Simulation summary

PBEsol+DMFT run on WNiP [P-62m] finished: maximum PM-phase persistent d-shell moment = 0.042 μB, instantaneous d-shell moment (maximum over sites) = 0.990 μB, quasi-particle mass in units of the bare band mass = 1.079
PBEsol run on Sn4Ge3Si3 [Imm2] finished: V/N = 26.3 Å^3/atom
SOGGA run on HfRuGe [Pnma], -1% biaxial strain in the (100) plane finished: calculated band gap = 0.00 eV
HISS+SOC run on rhombohedral BaSrZr2O6 [R3m], pressurized to 5 GPa finished: calculated minimum direct energy gap = 5.735 eV
MACE-MPA-0 (machine-learned potential) run on Hf8Ni [I4/mmm] finished: formation energy per atom = 0.04 eV per atom
LDA run on Mn4RhPt [F-43m] (remark: not the ground state) finished: net spin moment = 0.55 Bohr magnetons per atom
rev-vdW-DF2 run on monoclinic Ge2MnSe4 [C2/m], ↑↑↓ spin order finished: net spin moment = 0.10 Bohr magnetons per atom
PBEsol run on Au2AsSe [R-3m] finished: V/N = 19.3 Å^3/atom
HSE06+D3(BJ) run on VSeS [Pm], spins alternating (001) planes finished: calculated band gap = 0.00 eV
LDA run on monoclinic SnZrSe2Te2 [Cm], -1.2% biaxial strain parallel to (100) finished: mean density of states in a window of roughly ±0.2 eV centred on E_F = 0.272 states/eV per atom
HSE06 run on post-perovskite magnesium metasilicate, -3% biaxial strain parallel to (001) finished: calculated minimum direct energy gap = 7.699 eV, median optical excitation energy = 16.35 eV, strain-induced change in total energy = 27.35 meV/atom, mean in-plane normal stress in the tension-positive convention = -18.70 GPa; vs observed: unstrained MgSiO3 (enstatite, Pbca): band gap = 8.8 eV (300 K, normal-incidence specular reflectance)
r2SCAN run on monoclinic GaAl3P2Sb2 [Cm], +3% biaxial strain parallel to (001) finished: calculated band gap = 0.42 eV